At the r²SCAN level, sodium triniobate (NaNb₃O₈) (space group No. 72) shows an electronic contribution to the dielectric constant from r2SCAN of 5.69.

At the r²SCAN level, RuSeS (space group No. 198) shows an electronic contribution to the dielectric constant from r2SCAN of 15.47.

At the r²SCAN level, SnCdRb₂Te₄ (space group No. 121) shows an electronic contribution to the dielectric constant from r2SCAN of 6.28.

At the r²SCAN level, Ba4Lu6O13 (space group Iba2) shows an electronic contribution to the dielectric constant from r2SCAN of 3.89.

At the r²SCAN level, lanthanum hafnium oxide pyrochlore shows an electronic contribution to the dielectric constant from r2SCAN of 4.31.

At the r²SCAN level, Pb2TeO5 (space group C2/c) shows an electronic contribution to the dielectric constant from r2SCAN of 5.38.

At the r²SCAN level, zinc-blende CdTe (space group F-43m) shows an electronic contribution to the dielectric constant from r2SCAN of 7.49. In experiments on it, the electronic permittivity is 7.2 (optical dielectric constant).

At the r²SCAN level, cristobalite-type BAsO4 (space group I-4) shows an electronic contribution to the dielectric constant from r2SCAN of 2.90.

At the r²SCAN level, Hf₃Pb₄TeO₁₃ (space group No. 160) shows an electronic contribution to the dielectric constant from r2SCAN of 5.17.

At the r²SCAN level, B₁₆TeSe₁₅ (space group No. 8) shows an electronic contribution to the dielectric constant from r2SCAN of 6.88.

At the r²SCAN level, Hf2TiO6 (space group Pbcn) shows an electronic contribution to the dielectric constant from r2SCAN of 5.03.

According to r²SCAN, CuBe2GaTe4 (space group I-4) has an electronic contribution to the dielectric constant from r2SCAN of 8.65.

According to r²SCAN, LaNb3O9 (space group C2/m) has an electronic contribution to the dielectric constant from r2SCAN of 5.33.

At the r²SCAN level, gallium monoxide (GaO) (space group No. 61) shows an electronic contribution to the dielectric constant from r2SCAN of 4.21.

At the r²SCAN level, rubidium hexafluoroantimonate (RbSbF₆) (space group No. 148) shows an electronic contribution to the dielectric constant from r2SCAN of 2.07.

At the r²SCAN level, PbBi2Nb2O9 (space group Cmc21) shows an electronic contribution to the dielectric constant from r2SCAN of 5.83.